1. amorphous indium gallium zinc oxide with an atomic ratio of In:Ga:Zn = 1:1:2, O atom (bonded to 1 In, 1 Ga and 2 Zn; 3.06 Å from the defect) at interstitial H (charge -1; as a hydroxyl; nearest metals Ga at 2.3 Å, Zn at 2.4 Å, In at 3.0 Å, Ga at 3.1 Å and In at 3.1 Å): HSE06 on r2SCAN geometries (remark: such values missed their lab check; a learned potential made the glass; it may ionize in a larger cell; metals trap two of the electrons, and in HSE06 such forms are almost never as stable as charge +1) quadrupole coupling C_Q of ¹⁷O -3.22 MHz
2. C (Fd-3m), Mn on C's site, charge +1, spin 1, about C3v symmetry, nucleus: C with 4 C at 1.53 to 1.55 Å, 3.91 Å from the atom with the most spin, mean of 12 alike: PBEsol on HSE06 geometries isotropic ¹³C hyperfine coupling a -0.02 MHz, axial ¹³C hyperfine coupling b (A∥ = a + 2b) -0.18 MHz, net spin on the atom (in its Voronoi cell) -0.001 electrons
3. Si-N bond scission by aqueous HF in SiF₃-N(SiH₃)₂ (a model cluster for Si3N4), 6 additional explicit water molecules, 1 M etchant, associative mechanism: LC-ωPBE-D3(BJ)/SMD//B3LYP-D4 (remark: this method missed its lab check; ωB97M-V's Si-N barriers are far below those from measured etch rates) Gibbs energy barrier at 25 °C (largest rise from the reactants or any minimum reached first) 33.8 kJ/mol, log10 of the Eyring rate per bond in s⁻¹ (25 °C, 1 mol/L of etchant) 6.9
4. amorphous SiO2 with 4.1 OH per nm², reaction O-H* + O-Zr(NEt2)3* → (O)2Zr(NEt2)2* + HNEt2 (later ligand exchange; following O-H* + Zr(NEt2)4 → O-Zr(NEt2)3* + HNEt2; the grafted Zr is bonded to one O of the surface), 1.45 nm² cell: rev-vdW-DF2//r2SCAN+rVV10 (remark: r2SCAN+rVV10 missed its lab check on barriers; may be largely strain; one patch of a glass that a learned potential made) activation barrier 0.08 eV, reverse barrier (from the adsorbed products) 0.62 eV, overall barrier (largest rise from any state to a later one, desorption included) 0.44 eV
5. HfO2 (Pca21), N on O's site next to Sc on Hf's site, in its lowest form at each charge: DD-r2SCAN (remark: not checked against measurements) relaxation volume (charge +3, Fermi level at the valence band top) 6.8 Å³, relaxation volume (charge +3, Fermi level at the conduction band bottom) 12.2 Å³
6. β-Si3N4(0001) with 6.0 NH2 and 6.0 NH per nm², band of the N-H stretch of weakly hydrogen-bonded NH2 bonded to Si (one mode per cell) at the reacting site before the step N-HfCl2(NH2)* + NH3 → N-HfCl(NH2)2* + HCl (earlier: HfCl4 binds at N-H and loses Cl as HCl, then NH3 replaces the grafted group's Cl with NH2, releasing HCl), 1.5 nm² cell: GGA-PBEsol (remark: such values missed their lab check in r2SCAN+rVV10) harmonic wavenumber 3157 cm-1
7. bixbyite In₂O₃ (Ia3̄, cubic), Cd-for-In substitution (CdIn), In position of site symmetry C2, defect charge -1: r²SCAN on-site force constant of Cd (softest direction) 7.4 eV/Å², on-site force constant of Cd (intermediate direction) 11.1 eV/Å², on-site force constant of Cd (stiffest direction) 13.7 eV/Å²
8. CH2CC adsorbed on Al-terminated D023-ZrAl3(110): rev-vdW-DF2 shortest bond from adsorbate C to surface Al 1.97 Å, shortest bond from adsorbate C to surface Zr 2.40 Å, longest C-C bond length within the adsorbate 1.40 Å, C-H bond length within the adsorbate 1.10 Å
9. Ta2C (P-3m1), dissolved Fe, rich limits set by the pure elements or spontaneous vacancies, ignoring other compounds: RPBE on r2SCAN geometries (remark: the same calculation in r2SCAN missed its lab check) equilibrium activation energy of diffusion by Ta vacancies, from its most stable site (Ta-rich) 7.48 eV, equilibrium activation energy of diffusion by Ta vacancies, from its most stable site (C-rich) 6.49 eV
10. vacuum-separated ZrO₂ (1̄11) slab containing 6 cation layers and constructed from the monoclinic structure (space group P21/c), 2×1 cell with bare faces: 2 Y substituted for Zr, 1 V_O, 89 Å² cell, dopant layer = 2nd cation layer from the surface: r2SCAN+rVV10 (remark: not checked against measurements; includes a move of the O vacancy to the surface) mean effective coordination number of Y 6.75, mean bond length of Y 2.274 Å, mean Bader charge of Y 2.24 e, shortest distance from Y to Y 3.87 Å, shortest distance from Y to O vacancy 4.83 Å, mean change in the bond vectors far from the dopants 0.04 Å
11. amorphous indium gallium zinc oxide with an atomic ratio of In:Ga:Zn = 10:1:1, O atom (bonded to 4 In; 3.23 Å from the defect) at an O vacancy holding two H (charge 0; as two H on metals; the missing O was bonded to 3 In and 1 Ga; nearest metals Ga at 1.8 Å, In at 2.3 Å, In at 2.4 Å, In at 2.5 Å and In at 3.6 Å): LAK on r2SCAN geometries (remark: such values missed their lab check; a learned potential made the glass; includes a lasting rearrangement of the glass) quadrupole coupling C_Q of ¹⁷O -0.68 MHz
12. SiC (P6₃mc, hexagonal), interstitial He at the (4,1) stacking fault on the (0001) plane, 4H polytype, Zhdanov symbol read towards the Si-terminated face, charge state q = 0: HSE06 on r2SCAN geometries (VASP) (remark: not checked against measurements) segregation energy (on the lowest site near the fault's middle, negative if bound) -0.009 eV
13. α-Al₂O₃, Ca-for-Al substitution (CaAl), charge +2, spin 3/2, about C3 symmetry, nucleus: Al with 6 O at 1.80 to 2.04 Å, 2.0 Å from the atom with the most spin, mean of 3 alike: r2SCAN on HSE06 geometries (remark: the ground state is unsure) quadrupole coupling eQVzz/h of ²⁷Al 5.12 MHz, net spin on the atom (in its Voronoi cell) -0.006 electrons
14. Al(CH₃CH(CH₂)CH₃)Cl₂ fragment on the aluminum-terminated NiAl(100) surface: rev-vdW-DF2 shortest bond from adsorbate Al to surface Al 2.54 Å, shortest bond from adsorbate Cl to surface Al 2.34 Å, Al-C bond length within the adsorbate 1.98 Å, longest C-C bond length within the adsorbate 1.54 Å, longest Al-Cl bond length within the adsorbate 2.40 Å
15. o-Hf₀.₅Zr₀.₅O₂ (Pca2₁, polar), (011) film biaxially strained by -1%, one Hf₁₆Zr₁₆O₆₄ SQS, P reversal in 32 f.u., lowest path found, path unconstrained: r2SCAN+rVV10 (remark: not checked against measurements) switching barrier 34.6 meV per formula unit
16. H abstraction from BH₃* forming BH₂* and H* on Rh(211) functionalized with 1.7 acac per nm², 1.78 nm² cell, acac: acetylacetonate: RPBE//rev-vdW-DF2 (remark: the clean surface's cell may differ in width) energy of the transition state less that on the clean surface, both relative to the gas 0.14 eV
17. zinc-blende GaAs, B-for-Ga substitution neighboring the As vacancy (BGa–VAs), μ_tot(q = +1) = 0 μB, μ_tot(q = 0) = 1 μB, q = 0 in a metastable atomic configuration: HISS (remark: such values missed their lab check) emission width at 0 K (electron capture at charge +1) 0.12 eV, emission width at 0 K (hole capture at charge 0) 0.19 eV
18. Al[MeC(NiPr)2]Cl₂ adsorbed on AlCo-terminated CoAl(110), iPr-amd: N,N'-diisopropylacetamidinate: rev-vdW-DF2 (remark: this method missed its lab check on binding energies; the program warned about an electronic state) harmonic free energy of adsorption at 10 Pa (200 °C) -0.05 eV, harmonic free energy of adsorption at 10 Pa (300 °C) 0.28 eV
19. formation of Nb(CH₃O)₄(HCHO) and NH₃ from Nb(CH₃O)₅ and NH₂ via gas-phase abstraction: r2SCAN-D4//ωB97X-D3(BJ) (remark: the same calculation in ωB97M-V missed its lab check on activation energies) activation enthalpy at 298 K (from separated reactants, doublet path) -45.1 kJ/mol
20. wurtzite AlN (P63mc), Hf on Al's site, net spin 0 μB at charge +1 and 1 μB at charge 0: HSE (remark: such values missed their lab check) relaxation energy (charge +1, from the geometry of charge 0) 1.05 eV, Huang Rhys factor (charge +1, from the geometry of charge 0) 23, effective phonon energy (charge +1, along the +1/0 configuration coordinate) 40 meV, relaxation energy (charge 0, from the geometry of charge +1) 0.74 eV, Huang Rhys factor (charge 0, from the geometry of charge +1) 16, effective phonon energy (charge 0, along the +1/0 configuration coordinate) 37 meV
21. Ge at the Σ11 (113) symmetric tilt grain boundary about [11̄0] in bcc Mo, area per solute atom of 0.99 nm²: r²SCAN (remark: only its sign was checked against measurements) Rice-Wang change in the work of separation per solute atom (negative if embrittling) (solute at its most stable site on either fracture surface) -1.06 eV, change in the work of separation per area (solute at its most stable site on either fracture surface) -0.17 J/m²
22. HCOOH* dissociation to COOH* + H* on O/Ru(0001) with 9.8 O atoms/nm², supercell area of 1.02 nm²: harmonic transition-state theory on optB88-vdW//rev-vdW-DF2 (remark: the same calculation in rev-vdW-DF2 missed its lab check on clean surfaces' barriers; the barrier may be too high, as the path starts above the reactants' lowest state) log10 of the forward rate constant in s⁻¹ (200 °C) 0.8, log10 of the forward rate constant in s⁻¹ (300 °C) 2.8, log10 of the forward rate constant in s⁻¹ (400 °C) 4.2, log10 of the backward rate constant in s⁻¹ (300 °C, per site at unit coverages) 5.0
23. cubic GaSb, K in an interstitial position (Kᵢ): HSE06 + a hydrogenic model with r2SCAN's band mass (remark: an unsure finite-size correction; a lower state may be missing; spin-orbit coupling matters here, and is left out; this method missed its lab check) transition level above valence band (+1/0) 0.88 eV, transition level below conduction band (+1/0) 0.00 eV
24. silicon grain-boundary diffusion along the CSL Σ5 (210)[001] symmetric tilt boundary in face-centred cubic iridium: RPBE (remark: the same calculation in r2SCAN missed its lab check) segregation energy from its most stable site in bulk Ir (negative if bound) -1.21 eV
25. CNH* → NH* + C* on Al/Cu-terminated θ-CuAl₂(101): harmonic transition-state theory on r2SCAN+rVV10//rev-vdW-DF2 (remark: the same calculation in rev-vdW-DF2 missed its lab check on barriers) log10 of the forward rate constant in s⁻¹ (200 °C) 4.7, log10 of the forward rate constant in s⁻¹ (300 °C) 6.2, log10 of the forward rate constant in s⁻¹ (400 °C) 7.2
26. MnCl2(10-14), top Mn atom (originally bonded to 5 Cl) carrying 1 NH2 (the surface has 1 Cl fewer), 1.58 nm² cell: r2SCAN+rVV10 Bader charge of the Mn atom 1.41 e, total Bader charge of the ligands -0.60 e, outward displacement of the Mn atom -0.03 Å, length of the Mn atom's shortest bond to the surface 2.44 Å, number of the Mn atom's remaining bonds to the surface 4
27. rutile (TiO₂), Ru-for-Ti substitution (RuTi), μ_tot(q = +2) = 2 μB, μ_tot(q = +1) = 3 μB: DD-r2SCAN (remark: depends on the cell's size; such barriers missed their lab check, and real ones can be far lower) classical capture barrier from the configuration-coordinate curves (electron capture at charge +2) 1.05 eV
28. interstitial W in a-SiN:H with 20 at.% H, charge state q = +1, electron chemical potential at midgap, average over the cells' most stable sites: r2SCAN+rVV10 on r2SCAN geometries (remark: not checked against measurements; the glass is a bond-switching model) solution energy (against bulk W) 2.83 eV, solution energy (against a free W atom) -5.52 eV
29. the reaction Al(N(CH3)2)2* + NiCl2* → Al(N(CH3)2)2Cl* + NiCl* on Al-terminated Ni2Al3(10-11): rev-vdW-DF2 (remark: this method puts whole depositions too far uphill) reaction energy (each species adsorbed separately) -0.59 eV
30. bare C54-phase TiSi₂(001), surface Ti atom (bonded to 8 Si, and to Cl and Mo of the adsorbate; level with the adsorbate-free surface's top heavy atom; one of 2 alike) beside intact adsorbed MoCl5, adsorbed at a surface density of 0.64 × 10¹⁴ per cm²: r2SCAN+rVV10 (remark: the thin slab distorts; the surface is metastable, as it has a lower form; at best metastable, as a reacted form is lower) shortest bond length Ti-Si 2.58 Å, longest bond length Ti-Si 2.83 Å, bond length Ti-Cl (to the adsorbate) 2.34 Å, bond length Ti-Mo (to the adsorbate) 3.12 Å
31. first activated complex in the rupture of the Sn-O bond of the SnO₂ model cluster Sn(OH)₃-OSn(OH)₃ by the combined action of HF and H₃O⁺ in aqueous medium, 3 further explicit waters, etchant at 1 mol/L, its parts already together, a path on which the metal first binds the new group; at this point: Sn-F forms and 2 H transfers: ωB97M-V/SMD//B3LYP-D4 Sn-O Wiberg bond order (bond to the leaving group) 0.38, intrinsic atomic orbital charge on the central Sn 1.98 e, intrinsic atomic orbital charge on the leaving O -0.84 e, Sn-F Wiberg bond order (forming bond) 0.04
32. amorphous indium gallium zinc oxide with an atomic ratio of In:Ga:Zn = 2:3:1, O atom (bonded to 1 In, 2 Ga and 1 Zn; 3.50 Å from the defect) at an O vacancy holding one H (charge -1; as H on metal; the missing O was bonded to 2 In and 2 Ga; nearest metals In at 1.6 Å, In at 2.1 Å, Ga at 2.2 Å, Ga at 2.3 Å and Zn at 3.4 Å): r²SCAN (remark: not checked against measurements; a learned potential made the glass; metals trap two of the electrons, and in HSE06 such forms are almost never as stable as charge +1; without the cell's charged background, about 0.2 eV higher per unit of positive charge; with the core hole its sign may differ) initial-state O 1s binding-energy shift (relative to its element's mean in the defect-free film) 0.00 eV, initial-state O 1s binding-energy shift (relative to the same atom without the defect) -0.27 eV